transition-state theory on r2SCAN+rVV10 predicts that tetrakis(dimethylamido)hafnium adsorbed on a full inhibitor layer of trimethoxy(propyl)silane (bound by Si(nPr)(OMe)3 + H* → SiC5H13O2* + CH4O; 2.5 per nm²) on non-crystalline HfO2 with 6.7 surface OH groups per square nanometer (1.19 nm² slab cell, gas phase at 10 Pa) (remark: not checked against measurements; one patch of a glass that a learned potential made; with estimated vibrations) has a log10 of the equilibrium fractional coverage by the intact molecule, ignoring reactions (250 °C) of -9.4.
transition-state theory on rev-vdW-DF2//r2SCAN+rVV10 gives butanoic acid adsorbed on amorphous Si3N4 with 4.3 NH2 and 4.3 NH per nm² (1.16 nm² cell, gas at 10 Pa) (remark: not checked against measurements; one patch of a glass that a learned potential made; the slab has a lower form) a log10 of the equilibrium fractional coverage by the intact molecule, ignoring reactions (250 °C) of -4.6.